1. ZnSe (zinc selenide) (space group #216), stretched along [110], otherwise unconstrained: r2SCAN shortest Zn–Se bond length at peak stress among bonds present in the unstrained crystal 2.41 Å, maximum Zn–Se bond length at peak stress (bonds as defined in the unstrained crystal) 2.73 Å